Computed values

NiFeGaO4 in P4122; r2SCAN+U; formation energy -1.76 eV/atom
orthorhombic Ca₂Ga₄Ir₅ in Fmmm; r2SCAN (remark: metallic, and in good metals electrons carry most of the heat); bulk over shear modulus 2.69; longitudinal sound speed 4.32 km/s; transverse sound speed 2.15 km/s; mean sound speed 2.42 km/s; Debye temperature 273 K; minimum lattice thermal conductivity 0.69 W/(m K)
tetragonal BiSr₃Te₄ in I4/mmm; r2SCAN+rVV10; mean Bader basin volume (Sr) 20.6 Å³; mean Bader basin volume (Bi) 31.9 Å³; mean Bader basin volume (Te) 49.2 Å³
V12NiPt3 in Pmmm; r2SCAN; volume 13.5 Å³/atom
trigonal Ba₃Mn₂O₉Pu in P3̄m1; r2SCAN+U; volume 13.6 Å³/atom
monoclinic BiHgOS in C2; r2SCAN; formation energy -0.71 eV/atom
triclinic Br₈I₂KU in P1̄; r2SCAN+rVV10; field gradient Vzz (K) -0.93 ×10²¹ V/m²; field gradient's asymmetry (K) 0.81; quadrupole coupling size (K) 1.36 MHz; highest NQR line (K) 0.750 MHz; field gradient Vzz (I) 169 ×10²¹ V/m²; field gradient's asymmetry (I) 0.01
Zr3MnAl3Ge2 in P-62m; r2SCAN; electrons per atom (filled shells, Ge 4s) 1.2; band centre from the Fermi level (filled shells, Ge 4s) -9.85 eV; electrons per atom (filled shells, Ge 4p) 3.1; band centre from the Fermi level (filled shells, Ge 4p) -3.80 eV
orthorhombic CoNdSb₃ in Pbcm; r2SCAN; states at the Fermi level 0.43 per eV per atom
hexagonal Ba₅N₃Rh₃ in P6̄2m; r2SCAN; states at the Fermi level per eV per atom of its element (Ba 5d) 0.53; states at the Fermi level per eV per atom of its element (Rh 4d) 0.38; states at the Fermi level per eV per atom of its element (N 2p) 0.18
orthorhombic LaMg₄Zn₂ in Cmmm; r2SCAN; mean Bader basin volume (La) 26.2 Å³; mean Bader basin volume (Mg) 14.5 Å³; mean Bader basin volume (Zn) 37.5 Å³
Co2Pt3Zn in P4/mmm; r2SCAN; states at Fermi level with spin-orbit coupling 0.57 per eV per atom; cohesive energy with spin-orbit coupling 4.63 eV/atom
monoclinic Cl₄Gd₂S in C2/c; HSE06; computed least direct gap 4.68 eV
NiAs-type ILa; HSE06; computed band gap with spin-orbit coupling 0.00 eV
Ti3NiPt2GaAl2 in Amm2; r2SCAN (remark: metallic, and in good metals electrons carry most of the heat); bulk over shear modulus 2.40; longitudinal sound speed 5.43 km/s; transverse sound speed 2.81 km/s; mean sound speed 3.15 km/s; Debye temperature 380 K; minimum lattice thermal conductivity 1.0 W/(m K)
tetragonal B₂₄LaY₃ in P4/mmm; r2SCAN; colour CIELAB (L*) 46; colour CIELAB (a*) -7; colour CIELAB (b*) -22; colour CIELAB (C*) 23
triclinic C₄H₁₂Cu₃Mo₂N₂O₁₀ in P1̄; r2SCAN+U+rVV10; hole mass (at 10° from [110]) 4.9 m_e; hole mass (at 7° from [1−10]) 7.4 m_e; hole mass (at 2° from c) 28 m_e
hexagonal MgNi₆P₄ in P6̄m2; r2SCAN; permittivity at 633 nm (ε1) -0.67; permittivity at 633 nm (ε2) 13
tetragonal Ir₄RhTi₅ in P4/mmm; r2SCAN; resistivity times mean free path along worst axis 8.90 ×10⁻¹⁶ Ω m²
tetragonal Ba₃Br₈Sr in I4/mmm; r2SCAN+rVV10; electron density of states mass 0.71 m_e; effective density of conduction states at 300 K 1.5e+19 per cm³; distance to the next conduction band 0.29 eV; hole mass 1.0 m_e; hole density of states mass 3.3 m_e; effective density of valence states at 300 K 1.5e+20 per cm³
triclinic AuCl₂S₂ in P1̄; r2SCAN+rVV10; mean Bader charge (Au) 0.63 e; mean Bader charge (S) 0.06 e; mean Bader charge (Cl) -0.37 e
orthorhombic CuScSe₂ in Pnma; r2SCAN; electrons per atom (filled shells, Cu 3d) 9.8; band centre from the valence band top (filled shells, Cu 3d) -2.20 eV; electrons per atom (filled shells, Sc 3d) 1.7; electrons per atom (filled shells, Se 4p) 4.8; band centre from the valence band top (filled shells, Se 4p) -3.32 eV
orthorhombic CLa₂O₅ in Ama2; r2SCAN; elastic constant (C44) 34.2 GPa; elastic constant (C55) 57.7 GPa; elastic constant (C66) 44.0 GPa
cubic BiNi₂O₄ in Fd3̄m; r2SCAN+U; sizes of spin moments (with spin-orbit coupling, Ni) 1.64 μB; net spin moment (with spin-orbit coupling) 3.17 μB per formula unit